- cubic Si8C7Ge (F-43m, cubic), Va_C× (site 2 of 2), 64-atom cell: TPSS computed energy of the lowest unoccupied state relative to the highest occupied state 0.000 eV
- Cu3N (Pm-3m), Sc substituting for Cu, 1 in 24: GGA-PBEsol (remark: doubtful: the moment doesn't fit the electron count, so bands are partly filled on this k-mesh) computed energy of the lowest unoccupied state relative to the highest occupied state 0.000 eV
- rhombohedral SnSb2Te4 (R-3m, rhombohedral), Mo_Sn, 1 in 4: vdW-DF2 (remark: doubtful: the moment doesn't fit the electron count, so bands are partly filled on this k-mesh) computed energy of the lowest unoccupied state relative to the highest occupied state 0.000 eV
- monoclinic RuFeP4 (P2/m, monoclinic), Va_Ru×, 24-atom cell: r²SCAN computed energy of the lowest unoccupied state relative to the highest occupied state 0.000 eV
- cubic ZrFe2Si (Fm-3m, cubic), Fe_Si×, 32-atom cell: r²SCAN (remark: doubtful: the moment doesn't fit the electron count, so bands are partly filled on this k-mesh) computed energy of the lowest unoccupied state relative to the highest occupied state 0.000 eV
- rock-salt AgCl (Fm-3m), Hg substituting for Ag, 1 in 16: GGA-PBEsol computed energy of the lowest unoccupied state relative to the highest occupied state 0.000 eV
- tetragonal ordered Sc0.625Al0.375N (P4mm, tetragonal), Va_Sc× (site 1 of 4), 32-atom cell: RS-DDH computed energy of the lowest unoccupied state relative to the highest occupied state 0.000 eV
- orthorhombic Si3CGe2 (C2221, orthorhombic), Va_Ge× (site 2 of 2), 24-atom cell: vdW-DF3-opt2 computed energy of the lowest unoccupied state relative to the highest occupied state 0.000 eV